Computed values

formula & symmetry & system & method & remark & result \\
\hline
wurtzite GaN & P63mc & Pb on Ga's site, charge 0, spin 1/2, about C3v symmetry, nucleus: Pb with 4 N at 2.23 to 2.25 Å, part of the defect, 2.25 Å from the atom with the most spin & PBEsol on HSE06 geometries & the isotropic part lacks core polarization & ²⁰⁷Pb isotropic hyperfine constant A$_{iso}$ 20577 MHz; b for ²⁰⁷Pb (A∥ = a + 2b) -1.33 MHz \\
diamond cubic silicon & - & S substitutional next to a Se substitutional, charge +1, spin 1/2, about C3v symmetry, nucleus: S with 3 Si at 2.29 Å, part of the defect, 2.29 Å from the atom with the most spin & DD-PBE0 on HSE06 geometries & probably depends on the cell's size; sensitive to the k-mesh & ³³S nuclear quadrupole coupling constant 29.6 MHz; Voronoi atomic spin population ρ 0.022 electrons \\